| compound | symmetry | case | functional | remark | result |
|---|---|---|---|---|---|
| barium niobium oxide (Ba8Nb7O24) | P-3m1, no. 164 | (0001) facet | PET-MAD, on structures that it relaxed and DFT didn't | on (0001), nearest to O | dissociative adsorption barrier of gas-phase CH4 (MLIP, on MLIP-relaxed structures) 2.592 eV; energy barrier for CH4(ads) dissociation from a machine learning force field (MLFF), with structures optimised by the same model 2.93 eV; CH4 dissociation TS energy from a machine-learning potential on structures it optimized 2.59 eV |
| iron monoaluminide (FeAl) | P4/mmm, no. 123 | (110) facet | PET-MAD, on structures that it relaxed and DFT didn't | on (110), next to Fe | dissociative adsorption barrier of gas-phase CH4 (MLIP, on MLIP-relaxed structures) 0.884 eV; energy barrier for CH4(ads) dissociation from a machine learning force field (MLFF), with structures optimised by the same model 0.96 eV; CH4 dissociation TS energy from a machine-learning potential on structures it optimized 0.88 eV |
| actinium arsenide (AcAs5) | P2_1/m, no. 11 | (100) facet | PET-MAD, on structures that it relaxed and DFT didn't | on (100), C next to Ac, H to Ac and As | dissociative adsorption barrier of gas-phase CH4 (MLIP, on MLIP-relaxed structures) 1.327 eV; energy barrier for CH4(ads) dissociation from a machine learning force field (MLFF), with structures optimised by the same model 1.78 eV; CH4 dissociation TS energy from a machine-learning potential on structures it optimized 1.33 eV; co-adsorption energy of neighbouring CH4 fragments from a machine-learning interatomic potential at its own optimised geometries 1.20 eV |
| Zr-Mn-Al compound ZrMnAl | Amm2, no. 38 | (100) facet | PET-MAD, on structures that it relaxed and DFT didn't | on the MnAl2 side of (100), next to Mn | dissociative adsorption barrier of gas-phase CH4 (MLIP, on MLIP-relaxed structures) 0.439 eV; energy barrier for CH4(ads) dissociation from a machine learning force field (MLFF), with structures optimised by the same model 0.63 eV; CH4 dissociation TS energy from a machine-learning potential on structures it optimized 0.44 eV |